Calculated properties

According to HSE06//r²SCAN+rVV10, the reaction HCl(g) → HCl(surface, split or whole) on initially bare amorphous HfO2, after adsorbing 7.5 HCl per nm² (1.20 nm² cell) (remark: not checked against measurements; a rebuilt layer, which a real surface needn't reach; one patch of a glass that a learned potential made) has a mean reaction energy (from zero up to this coverage) of -1.09 eV and a mean reaction energy (from 5.0 per nm² up to this coverage) of -0.46 eV.
According to r²SCAN+rVV10, the reaction HBr(g) → Br(surface) + 1/2 H2(g) on initially unpassivated aluminum (110) surface with bromine adsorbed to an areal density of 17.8 atoms/nm² (periodic surface cell, 0.90 nm² in area) (remark: this method missed its lab check; a rebuilt layer, which a real surface needn't reach) has a mean reaction energy (from zero up to this coverage) of -1.29 eV.
At the rev-vdW-DF2//r²SCAN+rVV10 level, the reaction NH3(g) → N(surface) + 3/2 H2(g) on initially unpassivated copper (110) surface with nitrogen adsorbed to an areal density of 8.4 atoms/nm² (periodic surface cell, 0.72 nm² in area) (remark: r2SCAN+rVV10 missed its lab check; a rebuilt layer, which a real surface needn't reach) shows a mean reaction energy (from zero up to this coverage) of 1.44 eV.
According to HSE06//r²SCAN+rVV10, the reaction H(surface) + HF(g) → F(surface) + H2(g) on Si(110):H, one H on each top Si atom, after substituting F for 2.4 H per nm² (periodic surface cell, 1.25 nm² in area) (remark: r2SCAN+rVV10 missed its lab check on metals) has a mean reaction energy (from zero up to this coverage) of -0.82 eV and a mean reaction energy (from 0.8 per nm² up to this coverage) of -0.81 eV.